DFT results

r2SCAN ΔSCF on r2SCAN+rVV10 geometries run on hydroxyl-terminated α-Al2O3(0001) at a bridging OH coverage of 15.3 nm⁻², Mg atom (bonded to 2 C, and to 3 O of the surface) of intact adsorbed Mg(EtCp)2, adsorbed at an areal density of 0.73/nm² (remark: not checked against measurements; partly dissociated, with a bond stretched by over 18%) finished: core-level Mg 2p3/2 binding-energy shift (relative to Mg bonded to 10 C in gaseous Mg(EtCp)2) = -2.55 eV, initial-state part of the Mg 2p3/2 shift (relative to Mg bonded to 10 C in gaseous Mg(EtCp)2) = -1.63 eV, final-state (screening) part of the Mg 2p3/2 shift (relative to Mg bonded to 10 C in gaseous Mg(EtCp)2) = -0.92 eV
ωB97M-V/SMD//B3LYP-D4 with no outer waters run on aqueous [Ga(C10H12N2O8)(OH)]²⁻, distorted octahedral, singlet, ligand bound by 2 amine N and 3 carboxyl O; ligand, in any protonation state: ethylenediaminetetraacetate finished: IAO partial charge of Ga = 1.19 e, intrinsic atomic orbital charge on the ethylenediaminetetraacetate ligand = -2.62 e, IAO charge on the hydroxide ligand = -0.57 e, maximum hydrogen IAO charge = 0.378 e
r2SCAN+rVV10 run on clean a-HfO2, etch step CH3F(g) → CH3 (on 1 O) + F (on 1 Hf), with the surface's O-Hf formed, and Hf-O parted (CH3F breaking its C-F bond), periodic surface cell, 1.19 nm² in area (remark: one patch of a glass that a learned potential made) finished: Bader charge on the reacting Hf atom in the transition state = 2.65 e, Bader charge on the reacting O atom in the transition state = -1.30 e, Bader charge on the reacting C atom in the transition state = 0.17 e, Bader charge on the reacting F atom in the transition state = -0.69 e
optB88-vdW on rev-vdW-DF2 geometries run on clean rutile SnO2 (110) surface, ordered monolayer of the carboxylic acid C12H24O2 (R-COOH → RCOO* + H*, R = undecyl, H* on a surface anion) (remark: this kind of calculation missed its lab check; sensitive to the slab's thickness; at one density or more, not every molecule is bonded to the surface; at one density or more, protons moved, so the layer isn't quite the equation's product) finished: energetically most favorable coverage on a per-molecule basis (out of 2.33, 3.11 and 4.66) = 2.33 molecules/nm²
r2SCAN molecular dynamics run on reconstructed amorphous SiO2 with free OH after addition of HF at 5.5 per nm², recoil ejection of HF from the surface, 0 K, 1.45 nm² cell, kick of HF as one unit along the outward surface normal, not covalently bound, F 2.78 Å beneath the topmost atom (remark: not checked against measurements; a learned potential made the glass) finished: outward E_kin of HF after escape (estimate for 1.207 eV recoil) = 0.14 eV, outward E_kin of HF after escape (estimate for 1.346 eV recoil) = 0.29 eV
rev-vdW-DF2 run on bare WC(0001), ending in W, ordered monolayer of the thiol C8H18S (R-SH → RS* + ½ H2, R = octyl), packing density 3.9 molecules/nm², 2 per supercell (remark: not checked against measurements) finished: ΔE_rxn per molecule (vs uncoated surface + gas, negative if favourable) = -3.20 eV, areal reaction energy ΔE/A (uncoated surface and gas as reference, ΔE < 0 favorable) = -12.5 eV/nm², WF of the uncoated surface = 5.13 eV
r²SCAN run on TiSi (Pnma), Rh migration by the interstitial mechanism, axes b < c < a (remark: not checked against measurements) finished: migration energy along [010] = 1.47 eV, migration energy for three-dimensional diffusion = 1.63 eV, dissolution energy of Rh at the rate-limiting saddle point (reference: bulk rhodium) = 4.06 eV
HSE run on an N vacancy near the interface of Al2SiO5 on GaN(0001), 4.1 Å into the GaN from interface 1, the Ga face, (0001), of GaN against Al2SiO5, at a site bonded to 4 Ga (remark: one site in one model; this method missed its lab check) finished: defect transition level above the valence band of GaN for charge 0 → -1, without lattice relaxation after the transition = 3.79 eV, lattice relaxation energy following the vertical 0 → -1 transition = 0.73 eV, defect transition level above the valence band of GaN for charge -1 → 0, without lattice relaxation after the transition = 2.27 eV, lattice relaxation energy following the vertical -1 → 0 transition = 0.79 eV, configuration-coordinate difference ΔQ between the 0 and -1 charge states = 3.2 amu^½ Å